{"compound": "F-terminated monoclinic HfO2(001) (7.6 bridging F/nm²)", "system": "C atom (bonded to 4 F) of intact adsorbed CF4, coverage 0.95 per nm²", "method": "r2SCAN+rVV10", "remark": "one of several forms of this termination; the surface is metastable, as it has a lower form", "min. C-F bond distance [Å]": 1.31, "d_max(C–F) [Å]": 1.36, "vertical distance above the highest heavy atom of the adsorbate-free surface [Å]": 2.1}